Computed values

[LAK ΔSCF on r2SCAN geometries] amorphous Al2O3 sandwiched between TiN(001) electrodes, Ti atom (bonded to 5 N at 2.02 to 2.21 Å; 2.2 Å from the defect's centre; in the electrode's outer plane) at an O vacancy (2.2 Å into the amorphous Al2O3 from the electrode's outer plane) in a stack (remark: atoms' shifts narrowly missed their lab check; one small model of the interface; the stack has a lower, rebuilt form): Ti 2p3/2 core-electron binding energy (CEBE) from the Fermi level, with one-line calibration to experiment = 455.09 eV, Ti 2p binding energy shift with respect to the average peak position within the electrode without the defect = 0.04 eV
[RPBE] diffusion of the pair of substitutional Cl and a vacancy on Ir sites along the Σ5 (310)[001] symmetric tilt grain boundary in CsCl-type IrAl (remark: not checked against measurements; a lower path may exist): migration energy along [001] = 2.68 eV